Calculated properties

Ca2Mn(BO3)2 (C2/m) was studied in HSE06, where its theoretical direct band gap equals 4.67 eV.
Within HSE06, Rb3Nb2S11 (P21/c) is found to have a theoretical direct band gap of 2.38 eV and a theoretical band gap with SOC of 2.37 eV.
Rb2TeOF4 (Cmcm) was studied in HSE06, where its theoretical direct band gap equals 6.65 eV, its theoretical band gap with SOC equals 6.50 eV and its theoretical lowest direct bandgap including spin-orbit interaction equals 6.58 eV.
AgTaTeO6 (P-31c) was studied in HSE06, where its theoretical direct band gap equals 2.44 eV, its theoretical band gap with SOC equals 2.26 eV and its theoretical lowest direct bandgap including spin-orbit interaction equals 2.40 eV.